With HISS, we obtain for N occupying the oxygen site in underdense a-InGaZnO₄ (ρ = 4.75 g cm⁻³) (at an O site originally bonded to Ga at 1.86 Å, Zn at 1.96 Å, Zn at 2.00 Å, Zn at 2.07 Å) (remark: a learned potential made the glass; not checked against measurements, and a related check on crystals missed; a single hole may be bound too weakly; one site in one model) a (+/0) level's depth below the conduction band minimum of 1.84 eV, a (0/-) level's depth below the conduction band minimum of 1.46 eV, a (+/0) level relative to the valence band maximum of 1.20 eV and a (0/-) level relative to the valence band maximum of 1.58 eV.